First-principles data

Q: What does DFT (r2SCAN) give for the CuAu-I-type MnPt (101) surface (MnPt-terminated, with MnPt beneath)?
A: The tensile surface stress τ averaged over in-plane directions is 2.2 N/m.

Q: What does DFT (r2SCAN) give for the (100) face of titanium tantalum carbide Ti5TaC4 [C2/m] (Ti2C-terminated, with TiTaC2 beneath)?
A: The tensile surface stress τ averaged over in-plane directions is 2.2 N/m.

Task: estimate the DFT (r2SCAN) result for the (210) face of barium copper sulfide BaCu2S2 [Pnma] (Cu-terminated, with Cu and Ba beneath).
Answer: tensile surface stress τ averaged over in-plane directions 0.1 N/m

Task: estimate the DFT (r2SCAN) result for the B1 AgF (111) surface (terminated by half a plane of F, with Ag beneath).
Answer: tensile surface stress τ averaged over in-plane directions 0.2 N/m

Task: estimate the DFT (r2SCAN) result for the (103) surface of LaRu2P2 [I4/mmm] (ending in Ru over P).
Answer: tensile surface stress τ averaged over in-plane directions 1.5 N/m

Q: What does DFT (r2SCAN) give for the (001) face of Mn-Fe-Al compound MnFeAl2 [I4/mmm] (terminated by half a plane of Al, with MnFe beneath)?
A: The tensile surface stress τ averaged over in-plane directions is 1.0 N/m.

Q: What does r2SCAN+rVV10 give for the (001) face of thallium gallium iodide TlGaI4 [P2_1/c] (I-terminated, with I beneath)?
A: The tensile surface stress τ averaged over in-plane directions is 0.1 N/m.

Task: estimate the DFT (r2SCAN) result for the (110) face of zinc titanium oxide Zn2Ti3O8 [C2/m] (O-terminated, with O and Zn beneath).
Answer: tensile surface stress τ averaged over in-plane directions -1.1 N/m

Task: estimate the DFT (r2SCAN) result for the (0001) face of tantalum aluminum carbide Ta5Al3C [P6_3/mcm] (terminated by half a plane of Ta2C, with Ta3Al3 beneath).
Answer: tensile surface stress τ averaged over in-plane directions 1.6 N/m

Task: estimate the DFT (r2SCAN) result for the (101) face of samarium silver silicide SmAg2Si2 [I4/mmm] (terminated by half a plane of Sm, with Ag beneath).
Answer: tensile surface stress τ averaged over in-plane directions 0.4 N/m

Task: estimate the DFT (r2SCAN) result for the (110) face of calcium ruthenium oxide Ca2Ru3O8 [C2/m] (O-terminated, with O and Ca beneath).
Answer: tensile surface stress τ averaged over in-plane directions 0.7 N/m

Q: What does DFT (r2SCAN) give for the (111) surface of Ru2NbIn [Fm-3m] (ending in half a plane of In over Ru)?
A: The tensile surface stress τ averaged over in-plane directions is 3.3 N/m.

Q: What does DFT (r2SCAN) give for the (001) face of Zr-Au compound ZrAu2 [I4/mmm] (Au-terminated, with Zr beneath)?
A: The tensile surface stress τ averaged over in-plane directions is 2.5 N/m.

Task: estimate the DFT (r2SCAN) result for the ordered Ba0.25Sr0.75O (130) surface [Cmmm] (terminated by half a plane of BaSr, with O beneath).
Answer: tensile surface stress τ averaged over in-plane directions 0.6 N/m

Q: What does DFT (r2SCAN) give for the Ca4Ni3(CN)2C (010) surface [C2/m] (Ca4Ni3(CN)2C-terminated, with Ca4Ni3(CN)2C beneath)?
A: The tensile surface stress τ averaged over in-plane directions is 0.3 N/m.

Q: What does DFT (r2SCAN) give for the Co6Ge2B (011) surface [Amm2] (Co-terminated, with Ge beneath)?
A: The tensile surface stress τ averaged over in-plane directions is 2.8 N/m.

Task: estimate the DFT (r2SCAN) result for the (100) face of Sc-Au-Ga compound Sc2AuGa2 [P4/mbm] (Sc-terminated, with Ga beneath).
Answer: tensile surface stress τ averaged over in-plane directions 3.8 N/m

Q: What does DFT (r2SCAN) give for the orthorhombic SrH2 (001) surface (H-terminated, with Sr beneath)?
A: The tensile surface stress τ averaged over in-plane directions is -0.4 N/m.

Q: What does DFT (r2SCAN) give for the tetragonal MnCuAs (100) surface (terminated by half a plane of MnCuAs, with MnCuAs beneath)?
A: The tensile surface stress τ averaged over in-plane directions is 0.1 N/m.

Q: What does DFT (r2SCAN) give for the AgAsSe (001) surface [P2_1] (Ag-terminated, with Se beneath)?
A: The tensile surface stress τ averaged over in-plane directions is 0.6 N/m.

Task: estimate the DFT (r2SCAN) result for the (001) face of calcium gallium nitride Ca5Ga2N4 [Cmce] (Ga-terminated, with Ca beneath).
Answer: tensile surface stress τ averaged over in-plane directions 1.7 N/m

Task: estimate the DFT (r2SCAN) result for the (104) surface of Sc4RuPt3 [P4/mmm] (ending in Sc4RuPt3 over Sc4RuPt3).
Answer: tensile surface stress τ averaged over in-plane directions 2.4 N/m

Task: estimate the DFT (r2SCAN) result for the (110) face of tantalum germanide Ta3Ge [P4_2/n] (Ta-terminated, with Ta and TaGe beneath).
Answer: tensile surface stress τ averaged over in-plane directions 0.4 N/m

Q: What does r2SCAN+rVV10 give for the (011) face of mercury bismuth antimonide Hg3Bi4Sb2 [P-1] (terminated by half a plane of Hg, with Bi2Sb, pattern: 2 of 2 that end so beneath)?
A: The tensile surface stress τ averaged over in-plane directions is -0.5 N/m.

Q: What does DFT (r2SCAN) give for the (001) face of Ho-Pd-Ga compound HoPdGa [Pnma] (Ho-terminated, with Pd beneath)?
A: The tensile surface stress τ averaged over in-plane directions is 1.8 N/m.

Q: What does DFT (r2SCAN) give for the (01-12) face of barium calcium ruthenium oxide Ba3CaRuO6 [R-3c] (terminated by half a plane of BaCa, with O beneath)?
A: The tensile surface stress τ averaged over in-plane directions is 0.5 N/m.

Task: estimate the r2SCAN+rVV10 result for the (100) face of silver bismuth telluride Ag3BiTe4 [C2/m] (terminated by half a plane of Ag, with Te beneath).
Answer: tensile surface stress τ averaged over in-plane directions 1.0 N/m

Q: What does DFT (r2SCAN) give for the (01-12) face of iron cobalt germanide Fe2Co3Ge [P-3m1] (Fe2Co3Ge-terminated, with Fe2Co3Ge beneath)?
A: The tensile surface stress τ averaged over in-plane directions is 3.1 N/m.

Task: estimate the r2SCAN+rVV10 result for the Zr2Sb2S7 (010) surface [Imm2] (S-terminated, with Sb and 2 S beneath).
Answer: tensile surface stress τ averaged over in-plane directions 0.8 N/m

Q: What does r2SCAN+rVV10 give for the (101) surface of Sn4Se3S2 [C2/m] (ending in Sn4Se3S2 over Sn4Se3S2)?
A: The tensile surface stress τ averaged over in-plane directions is 0.2 N/m.

Task: estimate the DFT (r2SCAN) result for the B2 TiRu (100) surface (terminated by half a plane of Ru, with Ti beneath).
Answer: tensile surface stress τ averaged over in-plane directions 3.1 N/m

Task: estimate the DFT (r2SCAN) result for the L12 Cu3Zn (111) surface (Cu3Zn-terminated, with Cu3Zn beneath).
Answer: tensile surface stress τ averaged over in-plane directions 2.3 N/m